Simulation summary

We ran DFT-PBEsol on Ba3SnS4 (P4/mmm, no. 123) and found that its electron effective mass is 0.21 m0.

We ran DFT-r2SCAN on ordered CsCuCdSe1.5S0.5 (Cm, no. 8) (uniaxial [100] strain of +2.25%, laterally clamped) and found that its electron effective mass is 0.31 m0.

We ran DFT-PBEsol on ordered YLiSe0.75S0.25Te (Pm, no. 6) (remark: doubtful) and found that its electron effective mass is 0.85 m0.

We ran DFT-PBEsol on ordered Rb2Zr0.5Ti0.5P2 (I222, no. 23) and found that its electron effective mass is 1.34 m0.